Compound	Space group	System	Functional	Remark	Principal ⁹¹Zr hyperfine value (smallest in size) [MHz]	Principal ⁹¹Zr hyperfine value (middle in size) [MHz]	Principal ⁹¹Zr hyperfine value (largest in size) [MHz]
monoclinic ZrO2	-	substitutional Fe impurity at the Zr site (FeZr), charge -2, spin 2, about C1 symmetry, nucleus: Zr with 7 O at 1.96 to 2.34 Å, 3.87 Å from the atom with the most spin	HSE06 hybrid DFT	hardly checked against measurements for such a metal; the isotropic part is numerically unsure by about 3 MHz; the isotropic part lacks core polarization	-1.35	-1.55	-2.11
HfZrO4	Pc	N on O's site next to N on O's site, polar orthorhombic phase, Hf and Zr in alternate (001) planes, charge +1, spin 1/2, on the O site with 1 Hf and 2 Zr at a mean 2.11 Å and the O site with 1 Hf and 2 Zr at a mean 2.11 Å, about C1 symmetry, nucleus: Zr with 6 O at 2.11 to 2.34 Å and 1 N at 2.19 Å, 3.03 Å from the atom with the most spin	HSE06 hybrid DFT	the isotropic part is numerically unsure by about 3 MHz; the isotropic part lacks core polarization	-48.2	-49.3	-72.4